DFT results

formula; case; method; ¹³C hyperfine A-tensor eigenvalue closest to zero [MHz]; ¹³C hyperfine principal value A_2 (intermediate in magnitude) [MHz]; largest-magnitude principal value of the ¹³C hyperfine tensor [MHz]; core spin-polarisation contribution to the ¹³C Fermi contact term [MHz]
cubic diamond (C); substitutional Ge next to interstitial C (Ge_C–C_i), charge -1, spin 1/2, about Cs symmetry, nucleus: C with 3 C at 1.33 to 1.44 Å and 1 Ge at 2.08 Å, part of the defect, 1.33 Å from the atom with the most spin; HSE06; -23.8; -24.9; -31.0; 2.50
4H-SiC; Mg substitutional on Si next to a P substitutional on C (Mg_Si–P_C), 4H polytype, charge +2, spin 3/2, on the quasi-cubic site of C and the quasi-cubic site of Si, about C3v symmetry, nucleus: C with 4 Si at 1.85 to 1.89 Å, 2.97 Å from the atom with the most spin, mean of 6 alike; HSE06; 0.28; 0.39; 2.93; -0.82